Computed values

rev-vdW-DF2 on r2SCAN+rVV10 geometries run on amorphous-phase GeSe2, one H2 molecule, deepest energy well in a single cell, centered 3.4 Å from the closest atom of the undisturbed matrix, with a closest contact of 3.24 Å between H and Se (remark: not checked against measurements; a learned potential made the glass) finished: solution energy (from the free gas, negative if bound) = -0.13 eV
r2SCAN+rVV10 on rescaled r2SCAN geometries run on rhodium silicide (Pnma), V_Si–C complex, C coordination: 5 Rh, incl. E_f(V_Si) vs. elemental Si, C source: CH4, H2 released (remark: not checked against measurements) finished: solution energy (without zero-point energy) = 5.47 eV, solution energy (with zero-point energy from r2SCAN) = 4.87 eV
RPBE on rescaled r2SCAN geometries run on zirconium nitride (Fm-3m), V_Zr–Br complex, 6 N and 4 Zr around Br, counting Zr vacancy formation relative to pure Zr, Br supplied by HBr with loss of H2 (remark: not checked against measurements) finished: solution energy (without zero-point energy) = 7.57 eV, solution energy (with zero-point energy from r2SCAN) = 7.58 eV
r2SCAN+rVV10 on r2SCAN geometries run on interstitial W in amorphous SiO2, defect charge +1, EF at mid-gap, mean over cells (lowest-energy site in each) (remark: not checked against measurements; a learned potential made the glass) finished: solution energy (against bulk W) = 5.55 eV, solution energy (against a free W atom) = -2.81 eV